First-principles data

Ni₂GeSi (001) surface (P2₁/m), 11.3 Å film; r²SCAN; surface energy per unit area: 1.55 J/m²
Ni₂SnAs (001) surface (Pmmn), 19.5 Å film; HSE06 (remark: doubtful: it includes the strain energy of another functional's geometry); surface energy per unit area: 1.16 J/m²
Ca₃PtAl₃Sn₂ (101̄0) surface (P6̄2m), 6.3 Å film; r²SCAN; surface energy per unit area: 0.95 J/m²
SrCo₂PAs (100) surface (I4mm), 5.7 Å film; GGA-PBEsol; surface energy per unit area: 1.43 J/m²
RbSnInCl₆ (112̄0) surface (P312), 3.5 Å film; PET-OMAD-S (machine-learned potential); surface energy per unit area: 0.13 J/m²
Sc₃Ga₄Ge₂ (101̄0) surface (P6̄2m), 17.8 Å film; GGA-PBEsol; surface energy per unit area: 1.10 J/m²
IrSn₄ (100) surface (P4/nbm), 12.7 Å film; LDA (remark: doubtful: it includes the strain energy of another functional's geometry); surface energy per unit area: 1.17 J/m²
Cu₂CdIn₂Se₅ (010) surface (Cm), 4.1 Å film; r²SCAN; surface energy per unit area: 0.35 J/m²
SmTiGe (100) surface (I4/mmm), 4.0 Å film; PET-OMat-S (machine-learned potential); surface energy per unit area: 1.23 J/m²
InGa₂P₂Sb (010) surface (Cm), 8.2 Å film; GGA-PBEsol; surface energy per unit area: 0.63 J/m²
Y₃ZnN (100) surface (Cmcm), 5.3 Å film; SevenNet-0 (machine-learned potential); surface energy per unit area: 0.86 J/m²
Ca₂AgN (110) surface (Cmcm), 10.4 Å film; HSE06 (remark: doubtful: it includes the strain energy of another functional's geometry); surface energy per unit area: 1.12 J/m²
La₃Al₃Si (010) surface (Imm2), 4.4 Å film; HSE12+SOC (remark: doubtful: it includes the strain energy of another functional's geometry); surface energy per unit area: 1.15 J/m²
SrAuP (I-4m2), (100) surface, 8.6 Å film; GGA-PBEsol; surface energy per unit area: 0.98 J/m²
Ra₂LuMoO₆ (110) surface (Fm3̄m), 11.8 Å film; GGA-PBEsol; surface energy per unit area: 1.27 J/m²
SrRhSn (100) surface (P4/nmm), 6.7 Å film; r²SCAN; surface energy per unit area: 0.73 J/m²